According to DFT-r2SCAN, Ca5Al2Sb (space group I4/mcm) has a K_0 of 33 GPa.
According to r2SCAN + SOC, Rb2NaBP2 (space group C2/m) has a spin-splitting energy ΔE (VB) of 0.00 meV, a valence-band spin-splitting coefficient α of 0.00 eV Å, a spin-orbit-induced spin splitting in the conduction band of 0.00 meV and a CB spin-splitting coefficient α of 0.00 eV Å.
At the DFT-r2SCAN level, YScAu4Al2 (space group R-3m) shows an interband ε_2 at 3 eV of 8.8 and an interband ε_2 at 5 eV of 7.8.
At the DFT-r2SCAN level, YCuAl2 (space group Cmcm) shows an interband ε_2 at 3 eV of 13 and an interband ε_2 at 5 eV of 7.4.